| compound | space group | method | result | measured |
|---|---|---|---|---|
| Sr2CuInO3S | P4/nmm | r2SCAN | average electronic dielectric constant 4.93 | - |
| AuAgBaSiTe₄ | No. 5 | r2SCAN+rVV10 and r2SCAN | average electronic dielectric constant 10.14 | - |
| InSr₂SbS₅ | No. 36 | r2SCAN+rVV10 and r2SCAN | average electronic dielectric constant 6.73 | - |
| Ga₃BN₄ | No. 8 | r2SCAN | average electronic dielectric constant 5.39 | - |
| AgBaSb | No. 187 | r2SCAN+rVV10 and r2SCAN | average electronic dielectric constant 12.43 | - |
| SrK₄Si₃O₉ | No. 40 | r2SCAN | average electronic dielectric constant 2.53 | - |
| NbO₂ | No. 14 | r2SCAN | average electronic dielectric constant 10.70; orientationally averaged static dielectric constant ε(0) 28.6; average polar optical phonon energy ħω_po 62 meV; ⟨ħω_ph⟩ 45 meV | NbO2 (low-temperature tetragonal, I41/a): electronic permittivity = 7.4 (along c, 298 K, IR reflectance oscillator fit), static permittivity = 17.5 (along c, 298 K, IR reflectance oscillator fit) |
| HgAg₂GeSeS₃ | No. 8 | r2SCAN | average electronic dielectric constant 8.50 | - |